DFT results

rhombohedral BiAlO3 (R3c) (gap: HSE06, wavelength: 589, thickness: 500) was studied in r2SCAN with spin-orbit coupling, by independent particles and with the shift to HSE06's gap, where absorption reaches 1 per μm, where its photon energy at which absorption reaches 1 per μm with spin-orbit coupling equals 3.64 eV.